CsCl-type MgLu / anisotropic Eliashberg theory in PBEsol / anisotropic Eliashberg T_c: 0.2 K
Ti3ScC4 [R-3m] / DFT (r2SCAN) / average volume per atom: 10.7 Å³ per atom
BaCs2O2 [I-42d] / hybrid DFT (HSE06) / E_form: -1.50 eV/atom
Sn2CdLa [P4/mmm] / DFT (r2SCAN) / average volume per atom: 27.0 Å³ per atom
ordered Hg0.5Cd0.5O [C2/m] / DFT (r2SCAN) / electronic dielectric constant: 5.33
TaLa2ON3 [I4mm] / PBEsol, of the electrons alone, at long wavelengths / index of refraction (n): 3.183 / optical anisotropy Δn: 0.521
MgBaGeH [P4/nmm] / r2SCAN+rVV10, for the best-conducting or the mean polarisation / lowest plasmon excitation energy (polarization-averaged or polarized along the best-conducting direction): 11.28 eV
Y3Pd2Si3 [Cmcm] / r2SCAN+rVV10 / density ρ: 6.02 g/cm³ / energy above the lowest-energy combination of other phases: 5 meV per atom / cohesive energy (E_coh): 5.57 eV/atom / density of states at the Fermi level: 0.30 per eV per atom
PtTi2Sc [P4_2/mmc] / DFT (r2SCAN) / computed electronic band gap: 0.00 eV
NbNi2Si2 [I4/mmm] / r2SCAN, from the Fermi surface / average plasma frequency: 3.70 eV
InHgNb3Ti3 [R3] / DFT-PBEsol / net spin moment: 0.00 μB/atom
CrS [Pbcm] / hybrid DFT (HSE06) / computed electronic band gap: 0.34 eV
AlCs3Cl6 [Fm-3m] / DFT (r2SCAN) / density ρ: 3.09 g/cm³ / energy above the lowest-energy combination of other phases: 48 meV per atom / cohesive energy (E_coh): 3.45 eV/atom
β-BeO / DFT (r2SCAN) / density ρ: 2.92 g/cm³ / energy above the lowest-energy combination of other phases: 15 meV per atom / cohesive energy (E_coh): 6.28 eV/atom [observed: density = 2.69 g/cm³ (β, tetragonal, theoretical density, high-temperature phase); BeO (P63mc): cohesive energy = 1183.1 kJ/mol (298 K, enthalpy of atomisation at 298.15 K)]
Ni4Lu2SiP3 [P4mm] / DFT (r2SCAN) / E_form: -1.02 eV/atom
NaLuHg2O4 [Pmma] / DFT (r2SCAN) / energy above the lowest-energy combination of other phases: 14 meV per atom
PdLi6Rb2 [Fm-3m] / DFT (r2SCAN) / average volume per atom: 32.2 Å³ per atom
NbHfN2 [P6_3/mmc] / DFT-PBEsol / E_form: -1.51 eV/atom
Zn2NCl [Pna2_1] / DFT (r2SCAN) / net spin moment: 0.00 μB/atom
Cu2GeS3 [C2221] / the Wannier-Mott model (on r2SCAN's masses and permittivity) / a_exc (Wannier-Mott): 53.6 angstrom / exciton binding energy E_b (Wannier–Mott model): 0.013 eV
AlAuY [Pnma] / DFT (r2SCAN) / average volume per atom: 20.7 Å³ per atom
NH4GeBr3 [R3] / r2SCAN+rVV10 / average volume per atom: 19.5 Å³ per atom
CuCaSbAs [P4/nmm], wavelength: 633, thickness: 10 / DFT-PBEsol / smallest eigenvalue of the plasma frequency tensor: 2.52 eV / optical reflectance for 633 nm light: 58 % / plasmonic figure of merit −ε′/ε″ at 633 nm: 0.72 / L* colour parameter: 71 / a*: 16 / colour coordinate b*: 10
ZrNI [P21/c] / r2SCAN, of the electrons alone, at long wavelengths / optical anisotropy Δn: 0.480 / index of refraction (n): 2.418